Sr$_{2}$Ag$_{4}$In$_{3}$Al (space group P$\bar{4}$m2, #115) / r2SCAN meta-GGA / width of hyperbolic range 0.00 eV / mean interband ε2 from 800 to 2500 nm 29
Co$_{2}$Sc$_{3}$B$_{2}$N$_{3}$ (space group I4/mmm, #139) / r2SCAN meta-GGA / resistivity times mean free path along worst axis 45.2 ×10⁻¹⁶ Ω m² / spin polarisation of current -3 %
Sr$_{5}$Bi$_{2}$Sb$_{2}$ (space group Cmce, #64) / r2SCAN+rVV10 / elastic constant (C44) 15.9 GPa / elastic constant (C55) 24.6 GPa / elastic constant (C66) 9.3 GPa
BaCo$_{3}$O$_{6}$ (space group C2/m, #12) / r2SCAN+U / elastic constant (C44) 23.3 GPa / elastic constant (C55) 31.1 GPa / elastic constant (C66) 99.1 GPa / elastic constant (C15) -12.3 GPa / elastic constant (C25) 12.4 GPa / elastic constant (C35) 2.5 GPa
CuBr$_{2}$ (space group C2/m, #12) / r2SCAN+rVV10 / elastic constant (C44) 5.7 GPa / elastic constant (C55) 6.8 GPa / elastic constant (C66) 11.6 GPa / elastic constant (C15) 2.0 GPa / elastic constant (C25) -0.8 GPa / elastic constant (C35) 1.2 GPa
Sr$_{2}$NpZrS$_{6}$ (space group P2$_{1}$/c, #14) / r2SCAN+rVV10 / nearest neighbours (Zr–S) 2.55 Å / nearest neighbours (Np–S) 2.66 Å / nearest neighbours (Sr–S) 2.97 Å
KNa$_{3}$TcO$_{5}$ (space group C2/m, #12) / r2SCAN meta-GGA / electrons per atom (filled shells, K 3p) 5.9 / band centre from the valence band top (filled shells, K 3p) -13.85 eV / electrons per atom (filled shells, Tc 4d) 4.4 / band centre from the valence band top (filled shells, Tc 4d) -5.83 eV / electrons per atom (filled shells, O 2p) 5.0 / band centre from the valence band top (filled shells, O 2p) -3.72 eV
BaYSe$_{2}$ (space group R3m, #160) / r2SCAN+rVV10 / states at the Fermi level per eV per atom of its element (Ba 5d) 1.08 / states at the Fermi level per eV per atom of its element (Y 4d) 0.96 / states at the Fermi level per eV per atom of its element (Se 4p) 0.059
NaAgHgCl$_{4}$ (space group Imma, #74) / r2SCAN+rVV10 / energy above hull 24 meV/atom / cohesive energy 2.61 eV/atom / density 4.84 g/cm³ / formation energy with spin-orbit coupling -1.139 eV/atom
NASICON NaSn$_{2}$(PO$_{4}$)$_{3}$ (space group R$\bar{3}$c, #167) / r2SCAN meta-GGA / electron mass (in the ab plane) 0.47 m_e / electron mass (along c) 0.50 m_e
Ti$_{6}$Sn$_{2}$P (space group P$\bar{6}$2m, #189) / r2SCAN meta-GGA / electrons per atom (filled shells, P 3p) 3.8 / band centre from the Fermi level (filled shells, P 3p) -4.62 eV
Pd$_{4}$SnGe$_{3}$ (space group Pm, #6) / r2SCAN meta-GGA / interband ε2 (0.5 eV) 51 / interband ε2 (0.75 eV) 35 / interband ε2 (1 eV) 29 / interband ε2 (1.25 eV) 26 / interband ε2 (1.5 eV) 24 / interband ε2 (2 eV) 24
TiV$_{2}$Mn$_{3}$ (space group P4/mmm, #123) / r2SCAN+SOC / spin magnetisation 0.18 T
Ca$_{9}$Sb$_{3}$N$_{2}$ (space group P$\bar{3}$m1, #164) / r2SCAN+rVV10 / states at Fermi level with spin-orbit coupling 0.20 per eV per atom
CaPd5B2 (space group Immm) / r2SCAN meta-GGA / permittivity at 633 nm (ε1) -4.8 / permittivity at 633 nm (ε2) 27
KEuHgBi (space group F$\bar{4}$3m, #216) / r2SCAN+U / mean spins with what they induce (Eu) 6.98 μB